1. H-decorated As_Si near the interface of a HfO2/SiO2 stack on Si0.75Ge0.25(001) strained to the Si lattice, 3.1 Å into the Si0.75Ge0.25 from interface 1, the upper (001) face of Si0.75Ge0.25 against SiO2: DFT-HSE06 (remark: one site in one model; the passivant doesn't stay bonded at the defect; not checked against measurements) H binding energy (positive if bound) relative to interstitial H 6.6 Å into Si0.75Ge0.25, Fermi level at the Si0.75Ge0.25 VBM -0.18 eV, binding energy (positive if bound) relative to interstitial H 6.6 Å into the Si0.75Ge0.25, Fermi level at mid-gap of Si0.75Ge0.25 0.74 eV, H trapping energy relative to the H interstitial 6.6 Å into Si0.75Ge0.25 (positive = bound), EF = EC of Si0.75Ge0.25 0.82 eV